Computed values

We ran PBEsol on a carbon-for-phosphorus substitution in BaPt2P [No. 141] (1 in every 8 substituted) and found that its substitution energy E_sub is 2.64 eV.

We ran SevenNet-l3i5 (machine-learned potential) on a zinc-for-vanadium substitution in A15 V3Co (1 in every 24 substituted) and found that its substitution energy E_sub is 0.83 eV.

When Si substituting for Ga (site 1 of 3) in La2Pd3InGa4 [C222] (1 in 12) is calculated with PBEsol, the substitution energy E_sub is -0.29 eV.

When a niobium-for-tantalum substitution in Ba3LaTa2O9 [No. 164] (1 in every 6 substituted) is calculated with r2SCAN+rVV10, the substitution energy E_sub is 0.35 eV.